First-principles data

Calculations on potassium cuprate(III) in Cmcm (temperature: 300) with r2SCAN+U yield a lattice thermal conductivity along the c axis at 300 K (BTE, r2SCAN+U) of 13.32 W m-1 K-1.
With r2SCAN+U, we obtain for CuIrO<sub>2</sub> in R-3m (temperature: 300) a lattice thermal conductivity along the c axis at 300 K (BTE, r2SCAN+U) of 48.39 W m-1 K-1.
With r2SCAN+U, we obtain for sodium cuprate(III) in Pnnm (temperature: 300) a lattice thermal conductivity along the c axis at 300 K (BTE, r2SCAN+U) of 35.79 W m-1 K-1.
Calculations on MoO3 in R3c (temperature: 300) with r2SCAN+U yield a lattice thermal conductivity along the c axis at 300 K (BTE, r2SCAN+U) of 5.64 W m-1 K-1.
With r2SCAN+U, we obtain for CaThV2O8 in I-4 (temperature: 300) a lattice thermal conductivity along the c axis at 300 K (BTE, r2SCAN+U) of 3.40 W m-1 K-1.
Calculations on Li<sub>2</sub>NiO<sub>3</sub> in C2/m (temperature: 300) with r2SCAN+U yield a lattice thermal conductivity along the c axis at 300 K (BTE, r2SCAN+U) of 8.16 W m-1 K-1 and a Δκ<sub>lat</sub>/κ<sub>lat</sub> on full isotopic enrichment of every element (r2SCAN+U, 300 K) of 2.1 %.
Calculations on Cu3CoRh2O6 in P-3m1 (temperature: 300) with r2SCAN+U yield a lattice thermal conductivity along the c axis at 300 K (BTE, r2SCAN+U) of 47.75 W m-1 K-1.
Calculations on Li<sub>3</sub>Lu<sub>3</sub>Mo<sub>2</sub>O<sub>12</sub> in Ia-3d (temperature: 300) with r2SCAN+U yield a lattice thermal conductivity along the c axis at 300 K (BTE, r2SCAN+U) of 1.61 W m-1 K-1.